Computed values

| Compound | Symmetry | System | Method | Result |
|---|---|---|---|---|
| Ga4Se3S5 | P1, #1 | under biaxial strain of -1.2% in the (001) plane | LDA | mean atomic volume 21.2 A^3/atom |
| Y4Se5S | P-1, #2 | - | r²SCAN | E_form -2.22 eV/atom |